Formula & Symmetry & Case & Theory & Remark & Density of states within about 0.2 eV of the Fermi level [states/eV per atom] & Spin polarisation near the Fermi level [%] & Largest spin moment on one atom [μB] & Energy relative to the unstrained cell [meV/atom] \\
\hline
monoclinic Fe1 O6 Ru1 Sr2 & #12 & -1% uniaxial strain along [100] & DFT-PBEsol & doubtful: two programs disagree under PBEsol & 0.480 & 25.07 & 2.701 & 0.505 \\